First-principles data

Calculations on Ca on Ga's site next to interstitial H in β-Ga2O3 (C2/m) (charge 0, on the Ga site with 6 O at 1.94 to 2.07 Å, atom: Ca with 6 O at 2.15 to 2.32 Å, part of the defect) with HSE06 ΔSCF on r2SCAN geometries (remark: such values missed their lab check, which had only other elements) yield a core-level Ca 2p binding-energy shift (relative to Ca on Ga's site at charge -1) of 0.81 eV.

With HSE06 ΔSCF on r2SCAN geometries, we obtain for a pair made of an O vacancy defect and Ca incorporated on the Y sublattice in bixbyite Y₂O₃ (charge +1, on the Y site with 6 O at 2.28 Å, atom: Ca with 5 O at 2.22 to 2.34 Å, part of the defect) (remark: such values missed their lab check, which had only other elements) a core-level Ca 2p binding-energy shift (relative to Ca on Y's site at charge -1) of 0.75 eV.

With HSE06 ΔSCF on r2SCAN geometries, we obtain for a pair made of F incorporated on the O sublattice and Ca incorporated on the Hf sublattice in monoclinic HfO₂ (#14) (charge -1, on the O site with 3 Hf at 2.04 to 2.14 Å, atom: Ca with 6 O at 2.19 to 2.38 Å and 1 F at 2.24 Å, part of the defect) (remark: such values missed their lab check, which had only other elements) a core-level Ca 2p binding-energy shift (relative to Ca on Hf's site at charge -2) of 0.53 eV.

Calculations on a pair made of an O vacancy defect and Ca incorporated on the Al sublattice in alpha-Al₂O₃ (charge -1, atom: Ca with 5 O at 2.10 to 2.43 Å, part of the defect) with r2SCAN ΔSCF (remark: such values missed their lab check, which had only other elements) yield a core-level Ca 2p binding-energy shift (relative to Ca on Al's site at charge -1) of -0.03 eV, an initial-state part of the Ca 2p shift (relative to Ca on Al's site at charge -1) of 0.47 eV and a final-state (screening) part of the Ca 2p shift (relative to Ca on Al's site at charge -1) of -0.50 eV.